| Formula | Symmetry | Case | Functional | Remark | Result |
|---|---|---|---|---|---|
| SrNi₂Ge (strontium nickel germanide) | P6₃/mmc, no. 194 | Pd substitutional on Ni, 1 in 16 | r2SCAN+rVV10 | - | near-Fermi-level density of states (DOS, window half-width ≈ 0.4 eV) 0.563 states/eV per atom |
| intermetallic Sc₂IrCu | P4/mmm, no. 123 | neutral Ir-on-Cu antisite, 32-atom cell | DFT (r2SCAN) | - | near-Fermi-level density of states (DOS, window half-width ≈ 0.4 eV) 0.520 states/eV per atom |
| Co₂Ir₂TiZn₂Zr | P4̄m2, no. 115 | neutral Ti-on-Ir antisite, 32-atom cell | DFT (r2SCAN) | - | near-Fermi-level density of states (DOS, window half-width ≈ 0.4 eV) 0.428 states/eV per atom; near-EF spin polarization 8.07 %; total magnetization of the cell 1.679 μB; largest local magnetic moment (spin contribution) 1.216 μB |
| intermetallic Sc₂IrAg | P4/mmm, no. 123 | Pt substitutional on Ag, 1 in 8 | hybrid DFT (HSE06) | - | near-Fermi-level density of states (DOS, window half-width ≈ 0.4 eV) 0.433 states/eV per atom |
| intermetallic Y₂Rh₃Au | R3̄m, no. 166 | Pd substitutional on Au, 1 in 4 | DFT (PBEsol) | - | near-Fermi-level density of states (DOS, window half-width ≈ 0.4 eV) 0.774 states/eV per atom |
| CGe₇Si₈ | Pmm2, no. 25 | Ga substitutional on Si (site 4 of 6), 1 in 16 | DFT (PBEsol) | - | near-Fermi-level density of states (DOS, window half-width ≈ 0.4 eV) 0.150 states/eV per atom |
| SrBiAs (strontium bismuth arsenide) | Cmcm, no. 63 | neutral Bi vacancy, 30-atom cell | HSEsol | doubtful: the cells may differ in a second way, such as a distortion that only some of them made, so their differences needn't come from the stated change | near-Fermi-level density of states (DOS, window half-width ≈ 0.4 eV) 0.320 states/eV per atom |
| intermetallic ScPdAuAg | I4̄m2, no. 119 | neutral Au-on-Sc antisite, 32-atom cell | HSEsol | - | near-Fermi-level density of states (DOS, window half-width ≈ 0.4 eV) 0.338 states/eV per atom |
| Pt₂B (platinum boride) | P6₃/mmc, no. 194 | Zr substitutional on Pt, 1 in 16 | DFT (PBEsol) | - | near-Fermi-level density of states (DOS, window half-width ≈ 0.4 eV) 0.433 states/eV per atom |
| La2IrNi4Sb3 | P-4m2 | neutral La vacancy, 30-atom cell | r2SCAN+rVV10 | - | near-Fermi-level density of states (DOS, window half-width ≈ 0.4 eV) 0.908 states/eV per atom |
| intermetallic SrAu₄In | F4̄3m, no. 216 | - | SCAN | - | near-Fermi-level density of states (DOS, window half-width ≈ 0.4 eV) 0.465 states/eV per atom |
| intermetallic PtCu | I4₁/amd, no. 141 | neutral Pt vacancy, 32-atom cell | HISS | - | near-Fermi-level density of states (DOS, window half-width ≈ 0.4 eV) 0.399 states/eV per atom |